First-principles data

A tantalum substitutional on zirconium in Hf1 Ir4 Zn2 Zr1 (P4/mmm) (substitution level 1/4) was studied in GGA-PBEsol, where its ΔE$_{sub}$ equals 0.70 eV.
Within r²SCAN, SnHg3S4 (I-42m) is found to have a direction-averaged hole mass m$_h$ (harmonic mean) of 0.927 mₑ.
A cerium substitutional on lanthanum in H6 Ir1 La1 (R$\bar{3}$m) (substitution level 1/4) was studied in GGA-PBEsol, where its length of lattice vector a equals 4.604 angstrom, its unit-cell edge length c equals 11.59 angstrom, its mean distance between the dopant and its 12 nearest neighbours equals 2.509 angstrom and its relative change in volume per atom equals -0.933 %.
In2Al6SnSb7 (Imm2) (far pair) was studied in r²SCAN (remark: doubtful: the reference from which the result counts may be unsound), where its pairwise interaction energy ΔE$_{int}$ (positive = repulsive) equals -0.217 eV.
Within GGA-PBEsol, a manganese substitutional on cobalt in Co2 Fe9 Pt1 (P4/mmm) (substitution level 1/4) is found to have a DOS within ~0.4 eV of E$_F$ of 0.897 states/eV per atom, a spin polarization near E$_F$ of -4.44 %, a total spin magnetic moment of the cell of 51.98 Bohr magnetons and a maximum local spin moment of 2.701 Bohr magnetons.
Within HISS, a phosphorus substitutional on carbon in C3 O1 Sc8 Se3 (R$\bar{3}$m) (substitution level 1/6) is found to have a DOS within ~0.4 eV of E$_F$ of 0.266 states/eV per atom.
Within HISS, a La1 Ni1 P2 Rh1(100) slab (P4/nmm) (thickness t = 8.1 Å) is found to have a WF of 4.03 eV.
Within PET-OMat-S (machine-learned potential), the (10-10) surface of CaIr2RhAl4 (R-3m) (3.6 Å film) is found to have a surface energy per unit area of 1.62 J m-2.
A magnesium substitutional on molybdenum in beta-Mn-type Mo$_3$Al$_2$C (substitution level 1/12) was studied in vdW-DF-C09, where its DOS within ~0.4 eV of E$_F$ equals 0.552 states/eV per atom.
A neutral Sc-on-Ba antisite in BaScB2O6 (R-3) (40-atom cell, from the pure elements) was studied in HSE (remark: doubtful: it includes the strain energy of another functional's geometry), where its ΔE$_f$ equals -0.62 eV.
The (110) surface of Ti3TaRu2 (P4/mmm) (8.6 Å film) was studied in SOGGA, where its theoretical electronic band gap equals 0.00 eV.
A tin substitutional on thallium in Au1 S2 Tl1 (P4/mbm) (substitution level 1/8) was studied in HSE (remark: doubtful: it includes the strain energy of another functional's geometry), where its ΔE$_{sub}$ equals 1.33 eV.